PBEsol run on Mg2Zn3CdO6 (Cm, #8), +3% strain along [010], no Poisson relaxation finished: average nearest-neighbor distance = 2.006 Å, min. Cd–1NN distance = 2.174 Å, maximum distance from Cd to its first-shell neighbors = 2.196 Å